According to scalar-relativistic PBE0, an isolated pair of neutral S and Nb atoms (lowest electronic state found, head-on collision, by centre-of-mass energy) (remark: not checked against measurements) has an internuclear separation at closest approach for E = 1 eV of 1.641 Å, an internuclear separation at closest approach for E = 3 eV of 1.591 Å, an internuclear separation at closest approach for E = 10 eV of 1.470 Å, an internuclear separation at closest approach for E = 30 eV of 1.284 Å, an internuclear separation at closest approach for E = 100 eV of 1.026 Å and an internuclear separation at closest approach for E = 300 eV of 0.783 Å.

At the scalar-relativistic r2SCAN level, an isolated In⁰–Sb⁰ atom pair (lowest-energy electronic solution found, head-on encounter, energy as ECM) (remark: not checked against measurements) shows an internuclear separation at closest approach for E = 1 eV of 2.117 Å, an internuclear separation at closest approach for E = 3 eV of 1.982 Å, an internuclear separation at closest approach for E = 10 eV of 1.759 Å, an internuclear separation at closest approach for E = 30 eV of 1.513 Å, an internuclear separation at closest approach for E = 100 eV of 1.234 Å and an internuclear separation at closest approach for E = 300 eV of 0.991 Å.

At the scalar-relativistic Hartree-Fock level, an isolated V⁰–Hf⁰ atom pair (lowest-energy electronic solution found, head-on encounter, energy as ECM) (remark: not checked against measurements) shows an internuclear separation at closest approach for E = 300 eV of 0.838 Å, an internuclear separation at closest approach for E = 1000 eV of 0.620 Å and an internuclear separation at closest approach for E = 3000 eV of 0.4452 Å.

According to scalar-relativistic r2SCAN, an isolated B⁰–Ar⁰ atom pair (lowest-energy electronic solution found, head-on encounter, energy as ECM) (remark: not checked against measurements) has an internuclear separation at closest approach for E = 1 eV of 1.920 Å, an internuclear separation at closest approach for E = 3 eV of 1.560 Å, an internuclear separation at closest approach for E = 10 eV of 1.238 Å, an internuclear separation at closest approach for E = 30 eV of 0.992 Å, an internuclear separation at closest approach for E = 100 eV of 0.731 Å and an internuclear separation at closest approach for E = 300 eV of 0.4824 Å.

At the scalar-relativistic r2SCAN level, an isolated H⁰–Te⁰ atom pair (lowest-energy electronic solution found, head-on encounter, energy as ECM) (remark: not checked against measurements) shows an internuclear separation at closest approach for E = 1000 eV of 0.2062 Å and an internuclear separation at closest approach for E = 3000 eV of 0.1101 Å.

According to scalar-relativistic Hartree-Fock, an isolated Cd⁰–Ta⁰ atom pair (lowest-energy electronic solution found, head-on encounter, energy as ECM) (remark: not checked against measurements; lacks spin-orbit coupling, which matters here) has an internuclear separation at closest approach for E = 1 eV of 2.477 Å, an internuclear separation at closest approach for E = 3 eV of 2.194 Å, an internuclear separation at closest approach for E = 10 eV of 1.847 Å, an internuclear separation at closest approach for E = 30 eV of 1.533 Å and an internuclear separation at closest approach for E = 100 eV of 1.221 Å.

At the scalar-relativistic ωB97M-V level, an isolated pair of neutral P and Fe atoms (lowest electronic state found, head-on collision, by centre-of-mass energy) (remark: not checked against measurements) shows an internuclear separation at closest approach for E = 1000 eV of 0.4599 Å and an internuclear separation at closest approach for E = 3000 eV of 0.3047 Å.

According to scalar-relativistic Hartree-Fock, an isolated Ca⁰–La⁰ atom pair (lowest-energy electronic solution found, head-on encounter, energy as ECM) (remark: not checked against measurements) has an internuclear separation at closest approach for E = 1000 eV of 0.610 Å and an internuclear separation at closest approach for E = 3000 eV of 0.4234 Å.

According to scalar-relativistic Hartree-Fock, an isolated Ca⁰–Bi⁰ atom pair (lowest-energy electronic solution found, head-on encounter, energy as ECM) (remark: not checked against measurements; lacks spin-orbit coupling, which matters here) has an internuclear separation at closest approach for E = 1 eV of 2.562 Å, an internuclear separation at closest approach for E = 3 eV of 2.286 Å, an internuclear separation at closest approach for E = 10 eV of 1.901 Å, an internuclear separation at closest approach for E = 30 eV of 1.552 Å and an internuclear separation at closest approach for E = 100 eV of 1.203 Å.

At the scalar-relativistic Hartree-Fock level, an isolated Sb⁰–Au⁰ atom pair (lowest-energy electronic solution found, head-on encounter, energy as ECM) (remark: not checked against measurements) shows an internuclear separation at closest approach for E = 1 eV of 2.144 Å, an internuclear separation at closest approach for E = 3 eV of 2.009 Å, an internuclear separation at closest approach for E = 10 eV of 1.793 Å, an internuclear separation at closest approach for E = 30 eV of 1.558 Å, an internuclear separation at closest approach for E = 100 eV of 1.284 Å and an internuclear separation at closest approach for E = 300 eV of 1.027 Å.

At the scalar-relativistic PBE0 level, an isolated Si⁰–Ag⁰ atom pair (lowest-energy electronic solution found, head-on encounter, energy as ECM) (remark: not checked against measurements) shows an internuclear separation at closest approach for E = 1000 eV of 0.535 Å and an internuclear separation at closest approach for E = 3000 eV of 0.3638 Å.

According to scalar-relativistic r2SCAN, an isolated Sr⁰–Xe⁰ atom pair (lowest-energy electronic solution found, head-on encounter, energy as ECM) (remark: not checked against measurements) has an internuclear separation at closest approach for E = 1000 eV of 0.705 Å and an internuclear separation at closest approach for E = 3000 eV of 0.4963 Å.